r²SCAN ΔSCF gives an In atom (with a share of the trapped electrons; neighbours O at 2.16, 2.19, 2.22 and 2.28 Å; nearest metal In at 2.95 Å; 2.94 Å from the defect) at interstitial H (charge -1; as a hydroxyl; nearest metals In at 2.4 Å, In at 2.5 Å, In at 2.7 Å, In at 2.9 Å and Ga at 3.2 Å) in amorphous oxide with a metal composition of In:Ga:Zn = 10:1:1 (remark: not checked against measurements; a learned potential made the glass; it may ionize in a larger cell; metals trap two of the electrons, and in HSE06 such forms are almost never as stable as charge +1; includes a lasting rearrangement of the glass; without the cell's charged background, about 0.2 eV higher per unit of positive charge) a ΔBE(In 3d) relative to the In mean in the defect-free film of -0.44 eV.
rev-vdW-DF2 on r²SCAN+rVV10 geometries predicts that one Ne atom in Sc$_{2}$O$_{3}$ in the amorphous state (guest in the most stable position of one cell, its centre 2.08 Å from the nearest atom of the empty glass, nearest guest–host pair Ne–O at 2.56 Å) (remark: not checked against measurements; a learned potential made the glass; bonds of the glass change) has a gas insertion energy E$_{ins}$ (w.r.t. the free gas, negative for binding) of 0.44 eV.
ωB97M-V//ωB97X-D3(BJ) predicts that the gas-phase dissociation AlMe3(AsH3)⁻ (in loosely held pieces) → AlMe2(AsH3)⁻ (as loosely held pieces) + CH3 (remark: not checked against measurements) has a 0 K dissociation energy of 3.29 eV.
RPBE//rev-vdW-DF2 predicts that Al(CH$_{3}$O)Cl* → Al(CH$_{3}$O)* + Cl* on D0₂₃-ZrAl$_{3}$(110), Al-terminated (remark: this method puts whole depositions too far uphill) has an energy change of the surface reaction, each species adsorbed on its own of 0.55 eV.
r²SCAN+rVV10//rev-vdW-DF2 predicts that SiH$_{3}$CH$_{2}$CHCH$_{2}$_ad → CH$_{2}$CHCH$_{2}$_ad + SiH$_{3}$_ad on NiSi(010) (Ni/Si-term., b < a < c) (remark: the same calculation in rev-vdW-DF2 missed its lab check; a much lower path may exist) has an E$_{a}$ from the adsorbed reactant of 1.69 eV and a transition-state energy referenced to the vapor-phase reactant of -1.50 eV.
LC-ωPBE predicts that Si dangling bond with two Si and one O back bonds near the Si(001)/HfO$_{2}$ interface (0.4 Å into the Si from interface 1, the upper (001) face of Si against HfO2, total charge 0, reaction: Si• + NH3 → Si-NH2 + H) (remark: one path at one site in one model; the bonds that change differ from those named; the released atom ends up bonded, not free; not checked against measurements) has a transition-state energy, E$_{TS}$, with the bare neutral dangling bond and NH$_{3}$ in the gas phase as the energy zero of 0.99 eV.
ωB97M-V//ωB97X-D3(BJ) gives gaseous Fe(CO)3(thf) (name: tricarbonyl(tetrahydrofuran)iron) (remark: not checked against measurements; a ground state's spin is unsure) an IP_ad of 5.82 eV.
r2SCAN gives an O atom (neighbours Ga at 1.86 Å (which has 4 O), Ga at 1.89 Å (5 O), In at 2.13 Å (4 O); 3.47 Å from the defect) at interstitial H (charge -1; as H on metal; nearest metals Ga at 1.6 Å, In at 1.9 Å, Ga at 2.9 Å, Ga at 3.3 Å and In at 3.6 Å) in amorphous InGaO_x (In/Ga = 1/2) (remark: not checked against measurements; a learned potential made the glass; usually not the lowest form at this charge; without the cell's charged background, about 0.2 eV higher per unit of positive charge; with the core hole its sign may differ) an initial-state oxygen 1s core-electron binding energy minus its mean value in the film without defects of 0.22 eV and an initial-state oxygen 1s core-electron binding energy minus that of the same atom without the defect of 0.52 eV.
HISS predicts that O-site F paired with a vacant Zn site in wurtzite zinc monoxide (spin magnetic moments of 2 and 1 μB in charge states +1 and 0, respectively) (remark: such values missed their lab check) has an emission linewidth at 0 K for electron capture by the +1 charge state of 0.48 eV.
HSE06 predicts that HfO$_{2}$ in the polar orthorhombic Pca2_1 structure with Se substituted on 6.25% of the anion sites (relaxed lattice, Hf$_{32}$O$_{60}$Se$_{4}$ simulation cell) has an orientationally averaged static dielectric constant, clamped cell of 24.0, a static k value along the long a-axis at fixed strain of 23.0, a static dielectric constant along b at fixed strain of 23.9 and a static relative permittivity ε$_{r}$ along the polar c-axis at constant strain of 25.2.
ωB97M-V/SMD//B3LYP-D4 with no outer waters predicts that the aqueous species Co(C$_{2}$H$_{3}$N$_{3}$)$_{2}$(H$_{2}$O)$_{4}$³⁺ (octahedral, singlet, ligand bound by 2 ring N, protonated at ring N ×2; ligand, in any protonation state: 1,2,4-triazole) has a lowest Wiberg bond order from Co to the ligand's ring N of 0.46, a highest Wiberg bond order from Co to the ligand's ring N of 0.47, a lowest Wiberg index between cobalt and an aqua ligand of 0.30 and a WBI_max(Co–OH₂) of 0.36.
r²SCAN+rVV10 predicts that the etch reaction MnCl2(s) + 2 CH3CN(g) → MnCl2(CH3CN)2(g) of bulk crystalline MnCl$_{2}$ (R-3m) has an overall reaction energy, normalized per atom removed of 0.67 eV.
PBEsol ΔSCF on r²SCAN+rVV10 geometries gives a C atom (bonded to 3 F and C; one of 2 alike) of intact adsorbed hexafluoroacetylacetone (enol) on pristine In$_{0.5}$Ga$_{0.5}$As(110) (areal coverage of 0.69 per square nanometer) (remark: not checked against measurements; the alloy is an ordered stand-in; less sure, as electrons probably drifted into a level that the hole pulls down) a C 1s core-level shift relative to C bonded to 3 F and C in gas-phase Hhfac, averaged over 2 such atoms of -2.30 eV.
ωB97M-V/SMD//B3LYP-D4 with no outer waters predicts that the aqueous conversion of [ReO3(C3H3O4)(H2O)2] (distorted octahedral, singlet, ligand bound by 1 carboxyl O, protonated at carboxyl O) to [ReO3(C3H4O4)(OH)] (trigonal bipyramidal, singlet, ligand bound by 1 carboxyl O, protonated at carboxyl O ×2) (balanced by liquid water; ligand, in any protonation state: malonate) (remark: not checked against measurements) has a standard Gibbs free energy change at 25 °C of -11.5 kJ/mol.
r²SCAN+rVV10 predicts that the reaction W-O + H2O → W-OH + H-O of one molecule with one W-O bond in amorphous WO3 (at one 1.84 Å bond picked for a low product, with the attacked W bonded to 4 O, and the leaving O to 2 W at an angle of 122° to the bond, in the product) (remark: a learned potential made the glass; its cells are open ones, with large voids) has a distance of the departing oxygen atom from the attacked tungsten atom of 3.69 angstrom, a W–O distance (attacked atom to the molecule's O) of 1.79 angstrom, a distance of the transferred hydrogen atom from the molecule's oxygen atom of 4.08 angstrom and a distance d(O–H) between the leaving and transferred atoms of 0.98 angstrom.
r²SCAN on HSE06 geometries predicts that O-site S paired with Si-site Sn in alpha-quartz silicon(IV) oxide (charge -1, spin 1/2, about C1 symmetry, nucleus: Si with 4 O at 1.57 to 1.63 Å, 3.37 Å from the atom with the most spin) (remark: the isotropic part lacks core polarization) has a ²⁹Si isotropic hyperfine coupling constant of -9.26 MHz and a ²⁹Si anisotropic hyperfine parameter b (with A∥ = a + 2b) of -0.48 MHz.
r2SCAN gives the (10-11) surface of Al2O3 (R-3c) (corundum-type structure, 15.7 Å slab, with a stepped cut in a cell of 5.13 × 8.46 Å at 95°, for the O atom 0.17 Å below the outermost atom) a q$_{Bader}$ of -1.61 e and a nearest O–Al separation of 1.702 angstrom.
harmonic transition-state theory on rev-vdW-DF2 gives the reaction Ru(Cp)* → Ru* + (Cp)* on Ru(10-15) (remark: this method missed its lab check on barriers; an adsorbate's ring lies on the surface, and has nearly left its metal) a log10 of the forward rate coefficient in s⁻¹ at 200 °C of 2.7, a log10 of the forward rate coefficient in s⁻¹ at 300 °C of 4.6 and a log10 of the forward rate coefficient in s⁻¹ at 400 °C of 5.9.
HSE06 on r²SCAN geometries gives Be-doped AlAs (F-43m, 6.8×10²⁰ cm⁻³, 3.12% of Al sites substituted) (periodically repeated neutral dopants, lattice constants fixed at the undoped r2SCAN values, no SOC) (remark: not checked against measurements) a M$_{rms}$·V$_{cell}$ for dopant scattering of holes (q = 0.55 Å⁻¹, states 0.17 eV from E$_{v}$) of 29 eV Å³.
HSE06+D3(BJ)//r²SCAN+rVV10 predicts that Re_2/β-Si$_{3}$N$_{4}$(10$\bar{1}$0), NH$_{2}$ density 4.5 nm⁻², NH density 4.5 nm⁻² (not reacted with the substrate) (remark: the same calculation in r2SCAN+rVV10 missed its lab check; may include a change of the surface itself; the flat form isn't level) has an energy change on going from the flat-lying to the heaped or upright form of 0.11 eV.
r²SCAN+rVV10 gives CCTBA/clean Ta(110) (molecularly adsorbed at 0.81 per nm²) (remark: this method missed its lab check; partly dissociated, with a bond stretched by over 18%; at best metastable, as a reacted form is lower in r2SCAN+rVV10) an adsorption energy E$_{ads}$ (negative = exothermic) of -12.23 eV.
r²SCAN+rVV10 gives a ferroelectric Pca2_1 Hf$_{0.5}$Zr$_{0.5}$O$_{2}$(001) film sandwiched between Ti-terminated TiN(111) electrodes under short-circuit conditions (8 cation planes thick, ordered alloy, rock-salt TiN strained to fit the film, single domain, polarization counted from cubic fluorite, with Sn in place of all the outermost cations at its top interface, polarized toward the top interface, planes counted from the interface that the polarization points away from) (remark: not checked against measurements; an interface reacted) a layer-resolved density of states at E$_{F}$ for cation layer 7 of 0.011 per eV per cation and a layer-resolved density of states at E$_{F}$ for cation layer 8 of 0.095 per eV per cation.
r²SCAN on HSE06 geometries predicts that Ga-site Sc paired with a vacant Ga site in α-gallium mononitride (charge 0, spin 3/2, about Cs symmetry, nucleus: N with 3 Ga at 1.92 to 1.94 Å, with the most spin, mean of 2 alike) has an e²Qq/h (¹⁴N) of 3.60 MHz and an atomic spin population (Voronoi partitioning) of 0.775 electrons.
RPBE on r²SCAN geometries gives one impact of a neutral 50 eV Ar atom on free monolayer of h-BN (incident at 30° from the normal, on a line that passes 1.61 Å from B at the top and 0.39 Å from N at the top, slab at 0 K, at the moment of the greatest force on the projectile) (remark: not checked against measurements; one trajectory, not a mean) a potential energy U, with U = 0 for the slab at rest and the projectile infinitely far away of 16.68 eV.